Simulation summary

When a (100) slab of ZnP2 (zinc diphosphide) (Pna2_1) (outermost layer Zn, subsurface P, from the bulk band edges) is calculated with r²SCAN, the electron affinity is 3.50 eV.
We ran r²SCAN on a (121) slab of sinhalite (MgAlBO4) (outermost layer O (out of Mg2BO3), subsurface a half layer of O, 3 O, Mg2BO2 (out of Mg2BO3) and Al4B2O2, from the bulk band edges) and found that its electron affinity is 1.06 eV.
We ran HSE06 on a (10-1) slab of C16H16I2O14Zn2 (C2) (outermost layer O (out of HO), subsurface O (out of HO), 2 H, C (out of COI), OI (out of COI), H (out of HO), H (out of HO) and CH, from the bulk band edges) and found that its electron affinity is 3.15 eV.
We ran r²SCAN on a (110) slab of Ge7 Si25 (P1) (outermost layer Ge4Si4, subsurface GeSi7, from the bulk band edges) and found that its electron affinity is 4.14 eV.
When a (100) slab of monoclinic yttrium oxytungstate (outermost layer a half layer of YO2, subsurface O, from the bulk band edges) is calculated with r²SCAN, the electron affinity is 2.99 eV.
When a (011) slab of bismuth copper oxide (BiCuO3) (Pnma) (outermost layer a half layer of O, subsurface a half layer of Cu, a half layer of O and Bi, from the bulk band edges) is calculated with r²SCAN, the electron affinity is 5.64 eV.
When a (001) slab of lutetium bismuth oxide (LuBiO3) (Pnma) (outermost layer 2 O, subsurface O, from the bulk band edges) is calculated with HSE06, the electron affinity is 1.46 eV.
When a (100) slab of MFM-300(In) (C16H8In2O10) (outermost layer H (out of In2H), subsurface a half layer of H2O4, 2 O, 2 In (out of In2H) and 2 C, from the bulk band edges) is calculated with HSE06, the electron affinity is 2.66 eV.